{"formula": "amorphous phase of In-Ga-Zn-O with 2:2:1 cation stoichiometry", "case": "O atom (bonded to 2 In and 2 Zn; 3.44 Å from the defect) at interstitial H (charge +1; as a hydroxyl; nearest metals In at 2.5 Å, In at 2.7 Å, In at 2.7 Å, In at 2.7 Å and Zn at 2.7 Å)", "xc": "r2SCAN meta-GGA", "remark": "such values missed their lab check; a learned potential made the glass; includes a lasting rearrangement of the glass; the sign means little, as η is near 1", "electric quadrupole coupling constant C_Q of the O-17 nucleus [MHz]": -1.93, "electric field gradient asymmetry parameter": 0.90}
{"formula": "a-InGaZnO₄ (low density, 4.75 g/cc)", "case": "O atom (bonded to 1 In and 2 Ga; 3.42 Å from the defect) at interstitial H (charge +1; as a hydroxyl; nearest metals Ga at 2.5 Å, Ga at 2.7 Å, In at 2.8 Å, Ga at 3.3 Å and Ga at 3.9 Å)", "xc": "HSE06 on r²SCAN geometries", "remark": "such values missed their lab check; a learned potential made the glass; includes a lasting rearrangement of the glass", "electric quadrupole coupling constant C_Q of the O-17 nucleus [MHz]": 7.24}
{"formula": "amorphous Ga2O3", "case": "O atom (bonded to 4 Ga; 2.41 Å from the defect) at interstitial H (charge +1; as a hydroxyl; nearest metals Ga at 2.3 Å, Ga at 2.4 Å, Ga at 2.5 Å, Ga at 2.7 Å and Ga at 3.1 Å)", "xc": "r2SCAN meta-GGA", "remark": "such values missed their lab check; a learned potential made the glass; the sign means little, as η is near 1", "electric quadrupole coupling constant C_Q of the O-17 nucleus [MHz]": -1.92, "electric field gradient asymmetry parameter": 0.99}
{"formula": "amorphous Ga-Zn mixed oxide with a molar Ga-to-Zn ratio of 1:5", "case": "O atom (bonded to 4 Zn; 3.44 Å from the defect) at an O vacancy (charge 0; the missing O was bonded to 1 Ga and 2 Zn; nearest metals Ga at 1.6 Å, Zn at 1.7 Å, Zn at 2.4 Å, Zn at 2.8 Å and Zn at 2.8 Å)", "xc": "r2SCAN meta-GGA", "remark": "such values missed their lab check; a learned potential made the glass", "electric quadrupole coupling constant C_Q of the O-17 nucleus [MHz]": -2.28, "electric field gradient asymmetry parameter": 0.61}
{"formula": "amorphous In-Ga-Zn oxide (In:Ga:Zn = 4:2:3)", "case": "O atom (bonded to 2 In and 1 Ga; 3.11 Å from the defect) at an O vacancy holding one H (charge +1; as H on metal; the missing O was bonded to 1 In, 1 Ga and 1 Zn; nearest metals Ga at 1.9 Å, Zn at 2.3 Å, In at 2.6 Å, Zn at 3.0 Å and In at 3.5 Å)", "xc": "r2SCAN meta-GGA", "remark": "such values missed their lab check; a learned potential made the glass", "electric quadrupole coupling constant C_Q of the O-17 nucleus [MHz]": 4.39, "electric field gradient asymmetry parameter": 0.01}
{"formula": "amorphous phase of In-Ga-Zn-O with 2:3:1 cation stoichiometry", "case": "O atom (bonded to 1 In and 2 Ga; 3.55 Å from the defect) at interstitial H (charge -1; as H on metal; nearest metals In at 1.8 Å, Ga at 1.8 Å, Zn at 2.8 Å, Ga at 3.0 Å and In at 3.1 Å)", "xc": "LAK on r²SCAN geometries", "remark": "such values missed their lab check; a learned potential made the glass; usually not the lowest form at this charge", "electric quadrupole coupling constant C_Q of the O-17 nucleus [MHz]": 4.69}
{"formula": "amorphous Ga-Zn mixed oxide with a molar Ga-to-Zn ratio of 5:1", "case": "O atom (of a hydroxyl; neighbours Ga at 1.84 Å (which has 4 O), Ga at 1.89 Å (5 O); H at 1.044 Å; 1.04 Å from the defect) at interstitial H (charge +1; as a hydroxyl; nearest metals Ga at 2.3 Å, Ga at 2.4 Å, Zn at 2.4 Å, Ga at 2.7 Å and Ga at 2.8 Å)", "xc": "LAK on r²SCAN geometries", "remark": "such values missed their lab check; a learned potential made the glass", "electric quadrupole coupling constant C_Q of the O-17 nucleus [MHz]": 4.05, "electric field gradient asymmetry parameter": 0.50}
{"formula": "amorphous phase of In-Ga-Zn-O with 3:2:1 cation stoichiometry", "case": "O atom (bonded to 2 In, 1 Ga and 1 Zn at 1.78 to 2.47 Å), undefected host, quenched structure no. 2", "xc": "HSE06 on r²SCAN geometries", "remark": "such values missed their lab check; a learned potential made the glass", "electric quadrupole coupling constant C_Q of the O-17 nucleus [MHz]": 4.61}
{"formula": "amorphous phase of In-Ga-Zn-O with 1:2:1 cation stoichiometry", "case": "O atom (bonded to 3 Ga; 2.73 Å from the defect) at interstitial H (charge -1; as a hydroxyl; nearest metals In at 2.6 Å, Ga at 2.6 Å, In at 2.6 Å, Ga at 2.9 Å and Ga at 3.3 Å)", "xc": "r2SCAN meta-GGA", "remark": "such values missed their lab check; a learned potential made the glass; metals trap two of the electrons, and in HSE06 such forms are almost never as stable as charge +1; includes a lasting rearrangement of the glass", "electric quadrupole coupling constant C_Q of the O-17 nucleus [MHz]": 5.86, "electric field gradient asymmetry parameter": 0.44}
{"formula": "amorphous In-Ga mixed oxide with a molar In-to-Ga ratio of 1:2", "case": "O atom (of a hydroxyl; neighbours In at 2.13 Å (which has 6 O), In at 2.17 Å (6 O); H at 0.980 Å; 0.98 Å from the defect) at interstitial H (charge +1; as a hydroxyl; nearest metals Ga at 2.4 Å, In at 2.5 Å, Ga at 2.6 Å, In at 2.7 Å and Ga at 2.8 Å)", "xc": "LAK on r²SCAN geometries", "remark": "such values missed their lab check; a learned potential made the glass; the sign means little, as η is near 1", "electric quadrupole coupling constant C_Q of the O-17 nucleus [MHz]": 6.16, "electric field gradient asymmetry parameter": 0.93}
{"formula": "amorphous In-Ga mixed oxide with a molar In-to-Ga ratio of 3:1", "case": "O atom (bonded to 3 In at 2.02 to 2.18 Å), undefected host, quenched structure no. 1", "xc": "LAK on r²SCAN geometries", "remark": "such values missed their lab check; a learned potential made the glass", "electric quadrupole coupling constant C_Q of the O-17 nucleus [MHz]": 4.16}
{"formula": "amorphous phase of In-Ga-Zn-O with 5:1:6 cation stoichiometry", "case": "O atom (bonded to 1 In, 1 Ga and 1 Zn; 3.28 Å from the defect) at an O vacancy holding one H (charge +1; as H on metal; the missing O was bonded to 2 In and 2 Zn; nearest metals Zn at 2.0 Å, In at 2.2 Å, Zn at 2.2 Å, In at 2.3 Å and Ga at 3.7 Å)", "xc": "LAK on r²SCAN geometries", "remark": "such values missed their lab check; a learned potential made the glass", "electric quadrupole coupling constant C_Q of the O-17 nucleus [MHz]": 5.86}
{"formula": "amorphous phase of In-Ga-Zn-O with 10:1:1 cation stoichiometry", "case": "O atom (bonded to 3 In at 2.12 to 2.20 Å), undefected host, quenched structure no. 1", "xc": "LAK on r²SCAN geometries", "remark": "such values missed their lab check; a learned potential made the glass", "electric quadrupole coupling constant C_Q of the O-17 nucleus [MHz]": -4.17}
{"formula": "In₂O₃ in the amorphous state", "case": "O atom (bonded to 4 In; 3.05 Å from the defect) at interstitial H (charge -1; as H on metal; nearest metals In at 1.9 Å, In at 2.0 Å, In at 2.9 Å, In at 3.1 Å and In at 3.1 Å)", "xc": "LAK on r²SCAN geometries", "remark": "such values missed their lab check; a learned potential made the glass; usually not the lowest form at this charge", "electric quadrupole coupling constant C_Q of the O-17 nucleus [MHz]": 2.44}
{"formula": "amorphous In-Zn oxide (In:Zn = 5:1)", "case": "O atom (bonded to 2 In and 2 Zn at 1.94 to 2.30 Å), defect-free, quenched sample 1", "xc": "HSE06 on r²SCAN geometries", "remark": "such values missed their lab check; a learned potential made the glass", "electric quadrupole coupling constant C_Q of the O-17 nucleus [MHz]": 1.88}
{"formula": "amorphous phase of In-Ga-Zn-O with 2:1:1 cation stoichiometry", "case": "O atom (bonded to 2 In, 1 Ga and 1 Zn; 2.91 Å from the defect) at interstitial H (charge -1; as H on metal; nearest metals In at 1.8 Å, Zn at 2.0 Å, In at 2.8 Å, In at 2.9 Å and Ga at 2.9 Å)", "xc": "r2SCAN meta-GGA", "remark": "such values missed their lab check; a learned potential made the glass; usually not the lowest form at this charge", "electric quadrupole coupling constant C_Q of the O-17 nucleus [MHz]": 2.73, "electric field gradient asymmetry parameter": 0.66}